MgFePd₂ (P4/mmm) | r2SCAN | reflectivity (450 nm): 53 % | reflectivity (550 nm): 64 % | reflectivity (633 nm): 67 % | reflectivity (650 nm): 66 %
Sc₂IrPd₃Sn₄ (P-4m2) | r2SCAN | reflectivity (450 nm): 55 % | reflectivity (550 nm): 55 % | reflectivity (633 nm): 58 % | reflectivity (650 nm): 58 %